First-principles data

r2SCAN predicts that the Zr5Pb3S (0001) surface [No. 193] (Zr2S-terminated, with Zr3Pb3 beneath) has a WF of 3.0 eV. r2SCAN predicts that the CuInTiS4 (001) surface [No. 74] (terminated by 2 S, with 2 In beneath) has a WF of 5.7 eV. r2SCAN gives the TbRh2Si2 (001) surface [No. 139] (Si-terminated, with 2 Rh beneath) a WF of 4.7 eV. r2SCAN predicts that the CaRh2Si2 (101) surface [No. 139] (Rh-terminated, with Si beneath) has a WF of 4.9 eV. r2SCAN predicts that the (10-11) surface of Ca2RhAl3 [P63/mmc] (ending in Ca over Ca and 2 Al) has a WF of 2.4 eV. r2SCAN predicts that the Ti3InN (100) surface [No. 221] (Ti2N-terminated, with TiIn beneath) has a WF of 3.6 eV. r2SCAN predicts that the (100) surface of Zr2Nb2C3 [C2/m] (ending in Zr over Nb) has a WF of 4.5 eV. r2SCAN predicts that the (110) surface of AlIrO4 [Cmmm] (ending in O over Ir) has a WF of 5.9 eV. r2SCAN gives the PrPd2Si2 (001) surface [No. 139] (Pr-terminated, with Si beneath) a WF of 2.6 eV. r2SCAN predicts that the Cu5Si (11-20) surface [No. 189] (terminated by 3 Cu, with Cu2Si beneath) has a WF of 4.7 eV. r2SCAN predicts that the HfTaSn (101) surface [No. 139] (Sn-terminated, with Ta beneath) has a WF of 4.7 eV. r2SCAN gives the MnCu7 (100) surface [No. 225] (terminated by 4 Cu, with MnCu3 beneath) a WF of 4.5 eV. r2SCAN predicts that the B2 TiIr (110) surface (TiIr-terminated, with TiIr beneath) has a WF of 4.2 eV. r2SCAN predicts that the Nb3Ga2 (100) surface [No. 127] (Nb-terminated, with Ga beneath) has a WF of 3.6 eV. r2SCAN predicts that the (111) surface of NbCoRuZn [F-43m] (ending in half a plane of Co over Nb) has a WF of 4.0 eV. r2SCAN predicts that the (101) surface of Pd3As [I-4] (ending in As over Pd and Pd) has a WF of 4.9 eV. r2SCAN gives the Ti2PtAuAl2 (10-10) surface [No. 187] (PtAl-terminated, with 2 Ti beneath) a WF of 4.9 eV. r2SCAN+rVV10 gives the (100) surface of LaCuSb2 [P4/nmm] (ending in LaCuSb2 over LaCuSb2) a WF of 3.8 eV. r2SCAN gives the (001) surface of Sc4TeS2 [Cmcm] (ending in half a plane of ScTe over Sc) a WF of 3.4 eV. r2SCAN gives the (001) surface of WRu3 [Pmmn] (ending in 2 Ru over WRu) a WF of 4.7 eV. r2SCAN+rVV10 predicts that the La2AlSb4 (111) surface [No. 115] (terminated by half a plane of Al, with La beneath) has a WF of 3.5 eV. r2SCAN gives the NdAg2Ge2 (103) surface [No. 139] (Ag-terminated, with Ge beneath) a WF of 4.0 eV. r2SCAN predicts that the (10-11) surface of Ba(BF4)3 [P63/m] (ending in half a plane of F over half a plane of F, F (out of BF), B (out of BF), half a plane of F, B, half a plane of F and 3 F) (remark: The work function lies outside the usual range, so it may be wrong) has a WF of 10.1 eV. r2SCAN gives the Fe3Al2Si4 (100) surface [No. 63] (Fe3Al2Si4-terminated, with Fe3Al2Si4 beneath) a WF of 4.9 eV.